Simulation summary

Formula; System; Theory; Remark; Result
α-cristobalite SiO2(101) slab with single (Q3) silanols at a coverage of 4.9 nm⁻²; "Hf atom (in Cl3HfMgO; bonded to O and 3 Cl) of the adsorbed product of the step Mg-O-H* + HfCl4 → Mg-O-HfCl3* + HCl (earlier: MgCp2 binds at O-H and loses Cp as CpH, then H2O replaces the grafted group's Cp with OH, releasing CpH), coverage 0.61 per nm²"; r2SCAN+rVV10; the product may have lower forms; "Hf–O bond length 1.82 Å; shortest Hf–Cl bond 2.33 Å; length of the longest hafnium–chlorine bond 2.38 Å; height above the topmost non-hydrogen atom of the adsorbate-free surface 2.7 Å"
hydroxyl-terminated α-Al2O3(0001) at a bridging OH coverage of 15.3 nm⁻²; "Hf atom (in C6H17HfN2O; bonded to O and 2 N, and to 3 O of the surface) of the adsorbed product of the step O-Hf(NEtMe)3* + H2O → O-Hf(NEtMe)2(OH)* + HNEtMe (earlier: Hf(NEtMe)4 binds at O-H and loses NEtMe as HNEtMe), coverage 0.73 per nm²"; r2SCAN+rVV10; the product may have lower forms; "Hf–O bond length 2.05 Å; shortest Hf–N bond 2.05 Å; length of the longest hafnium–nitrogen bond 2.09 Å; distance from Hf to the nearest surface O atom 2.05 Å; longest Hf–O bond length to the surface 2.34 Å; height above the topmost non-hydrogen atom of the adsorbate-free surface 1.7 Å"
monoclinic HfO2(-111) hydroxylated to 2.3 bridged and 2.3 terminal OH groups/nm²; "Hf atom (in C8H13HfO; bonded to O and 6 C, and to 2 O of the surface) of the adsorbed product of the step O-H* + Hf(MeCp)2Me(OMe) → O-Hf(MeCp)Me(OMe)* + MeCpH, coverage 0.76 per nm²"; r2SCAN+rVV10; the product may have lower forms; "Hf–O bond length 2.10 Å; shortest Hf–C bond 2.32 Å; length of the longest hafnium–carbon bond 2.59 Å; distance from Hf to the nearest surface O atom 1.94 Å; longest Hf–O bond length to the surface 2.16 Å; height above the topmost non-hydrogen atom of the adsorbate-free surface 0.9 Å"